Simulation summary

Task: estimate the DFT (LDA) result for 3L MoSe2 (AbA-BcB-CaC) (site order bottom to top, uppercase = anion, symmetric double-gate doping, T_el = 300 K, fixed ions) (remark: not checked against measurements).
Answer: share of the doped holes in layer 1 from the bottom at p_2D = 3×10¹³ cm⁻² 0.16, share of the doped holes in layer 2 from the bottom at p_2D = 3×10¹³ cm⁻² 0.55, share of the doped holes in layer 3 from the bottom at p_2D = 3×10¹³ cm⁻² 0.30, share of the doped holes in layer 1 from the bottom at p_2D = 1×10¹³ cm⁻² 0.14, share of the doped holes in layer 2 from the bottom at p_2D = 1×10¹³ cm⁻² 0.57 and share of the doped holes in layer 3 from the bottom at p_2D = 1×10¹³ cm⁻² 0.30